{"formula": "KNaNb2O6", "sg": "R3m", "xc": "LDA (VWN)", "remark": "doubtful: it includes the strain energy of another functional's geometry", "ΔH_mix relative to KNbO3 (R3m) and NaNbO3 (R3m) [meV/atom]": 1.781}